First-principles data

MgHgZnS₃ [Imm2] by SevenNet-l3i5+D3(BJ) (machine-learned potential) -> lowest ω_opt(Γ) (< 0 if imaginary) 34.78 cm⁻¹
VPt4Se8Te2 [P3m1] by rVV10 (remark: without LO-TO splitting) -> highest Γ-point phonon frequency 222 cm⁻¹